First-principles data

crystal & symmetry & case & functional & remark & result \\
\hline
C5Si3 & P3m1, No. 156 & - & GGA-PBEsol & - & volume 9 Å³ per atom \\
Li6MgI8 & Fm-3m & - & PET-MAD-S 1.6 (machine-learned potential) & - & bulk modulus 19 GPa \\
Bi2Te2Se & - & 2D slab, in-plane strain: +1%, biaxial & HSE06@PBE & doubtful & electron affinity 4.8 eV \\
IrRuCl6 & - & sheet, +2% uniaxial strain along a shortest lattice vector & r²SCAN & - & electron affinity 5.8 eV \\
Li2TaNbO6 (lithium tantalum niobium oxide) & R3, No. 146 & (11-20) biaxial strain, ε∥ = -2.25%, ε⊥ = 0 & GGA-PBEsol & - & mean in-plane stress, positive in tension -7.876 GPa \\
cubic SrZrO3 & Pm-3m & - & GGA-PBE & without LO-TO splitting & highest zone-center phonon frequency 531 cm⁻¹ \\
Sc3GaN4 & R-3m & -2.4% biaxial strain in the (0001) plane & MACE-MPA-0+D3(BJ) (machine-learned potential) & - & volume 10 Å³ per atom \\
B2 NiGa & Pm-3m & - & GGA-PBEsol & without LO-TO splitting & highest zone-center phonon frequency 214 cm⁻¹ \\